{"compound": "180° polarization domain wall on (101̄0) in wurtzite-structure AgI", "system": "m-plane IDB*, -3% basal-plane biaxial strain", "method": "HSE06 on r2SCAN+rVV10 geometries", "remark": "not checked against measurements; the cell's two walls may interact; sensitive to the k-mesh; a lower form on the path isn't counted", "wall energy [mJ/m²]": 127.6}
{"compound": "180° domain wall on the (010) plane of Pca2_1 HfO₂", "system": "with the tetragonal pattern reversed and the polar layers in register, which is locally Pbca", "method": "DFT (r2SCAN)", "remark": "not checked against measurements", "wall energy [mJ/m²]": -27.4, "barrier for the whole wall to move one step (with oxygen staying in its cation tetrahedron) [mJ/m²]": 585.8, "change in polarization across the wall (with oxygen staying in its cation tetrahedron) [μC/cm²]": 104.2}
{"compound": "180-degree domain wall lying in the (100) plane of tetragonal PbTi₀.₈₃₃Hf₀.₁₆₇O₃", "system": "one randomly disordered 180-site structure", "method": "r2SCAN+rVV10", "remark": "not checked against measurements", "wall energy [mJ/m²]": 160, "mean barrier for the wall to move one step, held flat [mJ/m²]": 63}
{"compound": "180° polarization domain wall on (314̄0) in wurtzite-structure ZnO", "system": "at -4% biaxial strain transverse to the polar axis, IDB* domain wall, kink-to-kink distance 3½ cells, step carried by the kinks already present", "method": "r2SCAN+rVV10", "remark": "not checked against measurements", "wall energy [mJ/m²]": 264.1, "barrier for the whole wall to move one step [mJ/m²]": 111.4, "field that removes the barrier for the whole wall to move at 0 K [MV/cm]": 26, "change in polarization across the wall [μC/cm²]": 207.7}
{"compound": "90° head-to-tail DW on (011) in o-ZrO₂ (Pca2_1)", "system": "a twin that exchanges b and c, by the operation (-a,c,b)", "method": "LDA on r2SCAN+rVV10 geometries", "remark": "not checked against measurements", "wall energy [mJ/m²]": 522.9, "barrier for the whole wall to move one step (with oxygen staying in its cation tetrahedron) [mJ/m²]": 93.3}
{"compound": "180° domain wall on the (100) plane of Pca2_1 Hf₀.₅Zr₀.₅O₂", "system": "with the tetragonal pattern kept and the polar layers shifted by half a cell, cations ordered in planes that alternate along c, at -2% biaxial strain across the polar axis", "method": "DFT (PBEsol)", "remark": "not checked against measurements", "wall energy [mJ/m²]": 485.3, "barrier for the whole wall to move one step (with oxygen staying in its cation tetrahedron) [mJ/m²]": 4.1, "change in polarization across the wall (with oxygen staying in its cation tetrahedron) [μC/cm²]": 121.3}
{"compound": "the 180° domain wall on (010) in polar orthorhombic (Pca21) Hf0.929Ce0.071O2", "system": "with the tetragonal pattern reversed and the polar layers in register, which is locally Pbca, one random arrangement of 168 sites", "method": "r2SCAN on r2SCAN+rVV10 geometries", "remark": "not checked against measurements", "wall energy [mJ/m²]": -29, "mean barrier for the wall to move one step, held flat (with oxygen crossing the cation plane) [mJ/m²]": 276}
{"compound": "180° polarization domain wall on (112̄0) in wurtzite-structure InN", "system": "(11-20) armchair IDB, ε_xx = ε_yy = -4% with z ∥ c", "method": "LDA on r2SCAN+rVV10 geometries", "remark": "not checked against measurements; one structure has almost no gap", "wall energy [mJ/m²]": 329.5, "barrier for the whole wall to move one step [mJ/m²]": 337.9}
{"compound": "the 180° domain wall on (100) in tetragonal PbTi0.667Hf0.333O3", "system": "one random arrangement of 180 sites", "method": "PBEsol on r2SCAN+rVV10 geometries", "remark": "not checked against measurements; the walls aren't all flat", "wall energy [mJ/m²]": 116}
{"compound": "180° domain wall on the (010) plane of Pca2_1 Hf₀.₃₇₅Zr₀.₆₂₅O₂", "system": "tetragonal order parameter not reversed, polar layers in phase, one randomly generated arrangement with 216 sites", "method": "PBEsol on r2SCAN+rVV10 geometries", "remark": "not checked against measurements", "wall energy [mJ/m²]": 333, "mean barrier for the wall to move one step, held flat (with oxygen staying in its cation tetrahedron) [mJ/m²]": 31}
{"compound": "180° polarization domain wall on (101̄0) in wurtzite-structure Zn₀.₉₁₇Be₀.₀₈₃O", "system": "zigzag inversion domain wall IDB*, one random distribution of the alloying elements, 216 sites in the model", "method": "r2SCAN+rVV10", "remark": "not checked against measurements", "wall energy [mJ/m²]": 190, "mean barrier for the wall to move one step, held flat [mJ/m²]": 253}
{"compound": "180° polarization domain wall on (112̄0) in wurtzite-structure AlN", "system": "(11-20) armchair IDB, ε_xx = ε_yy = +4% with z ∥ c", "method": "LDA on r2SCAN+rVV10 geometries", "remark": "not checked against measurements", "wall energy [mJ/m²]": 243.4, "barrier for the whole wall to move one step [mJ/m²]": 178.9}